Computed values

tetragonal lithium silver gallium telluride (LiAgGa$_2$Te$_4$) in I-4; MACE-MPA-0 (machine-learned potential); G$_{VRH}$: 13.11 GPa; isotropic Young's modulus in the Voigt–Reuss–Hill (VRH) scheme: 34.29 GPa; elastic constant C$_{11}$: 39.43 GPa; elastic constant C$_{12}$: 22.97 GPa; elastic constant C$_{13}$: 25.46 GPa; elastic constant C$_{33}$: 41.90 GPa
orthorhombic intermetallic Fe$_2$NiPd in Cmmm; PET-OMat-S (machine-learned potential); G$_{VRH}$: 83.35 GPa; isotropic Young's modulus in the Voigt–Reuss–Hill (VRH) scheme: 213.1 GPa; isotropic Poisson ratio (VRH): 0.279; aggregate compressional wave velocity V$_P$: 5.453 km s⁻¹; aggregate shear-wave velocity V$_S$: 3.022 km s⁻¹; Debye temperature (elastic): 430.8 K
trigonal In$_4$N$_2$PSb in P3m1; PBEsol; G$_{VRH}$: 22.50 GPa; isotropic Young's modulus in the Voigt–Reuss–Hill (VRH) scheme: 61.06 GPa; elastic constant C$_{11}$: 105.0 GPa; elastic constant C$_{12}$: 48.99 GPa; elastic constant C$_{13}$: 51.66 GPa; elastic constant C$_{33}$: 128.2 GPa
tetragonal potassium sodium vanadium oxide (KNa$_2$VO$_4$) in I-42m; PBEsol; G$_{VRH}$: 18.75 GPa; isotropic Young's modulus in the Voigt–Reuss–Hill (VRH) scheme: 49.21 GPa; elastic constant C$_{11}$: 102.4 GPa; elastic constant C$_{12}$: 21.91 GPa; elastic constant C$_{13}$: 34.61 GPa
tetragonal ordered NbNiSi$_{0.75}$Ge$_{0.25}$ in I4mm; MACE-MPA-0 (machine-learned potential); G$_{VRH}$: 89.96 GPa; isotropic Young's modulus in the Voigt–Reuss–Hill (VRH) scheme: 234.8 GPa; ω$_{max}$(Γ) of the simulation cell: 402.4 1/cm; alloy formation enthalpy from the P4/nmm parent compounds NbNiSi and NbNiGe: 1.944 meV atom⁻¹; isotropic Poisson ratio (VRH): 0.305; aggregate compressional wave velocity V$_P$: 6.511 km s⁻¹
cubic intermetallic Ca$_4$Ru in Pm-3m; PET-OMat-S (machine-learned potential); G$_{VRH}$: 13.76 GPa; isotropic Young's modulus in the Voigt–Reuss–Hill (VRH) scheme: 35.44 GPa; elastic constant C$_{11}$: 57.03 GPa; elastic constant C$_{12}$: 13.30 GPa; elastic constant C$_{44}$: 9.99 GPa; isotropic Poisson ratio (VRH): 0.288
orthorhombic intermetallic CoNiAgAl in Pmm2; PET-OMat-S (machine-learned potential); G$_{VRH}$: 41.98 GPa; isotropic Young's modulus in the Voigt–Reuss–Hill (VRH) scheme: 113.8 GPa; isotropic Poisson ratio (VRH): 0.355; aggregate compressional wave velocity V$_P$: 4.867 km s⁻¹; aggregate shear-wave velocity V$_S$: 2.305 km s⁻¹; Debye temperature (elastic): 326.2 K
cubic intermetallic NaSrZnBi in F-43m; PBEsol; G$_{VRH}$: 16.47 GPa; isotropic Young's modulus in the Voigt–Reuss–Hill (VRH) scheme: 41.39 GPa; elastic constant C$_{11}$: 50.90 GPa; elastic constant C$_{12}$: 17.11 GPa; elastic constant C$_{44}$: 16.19 GPa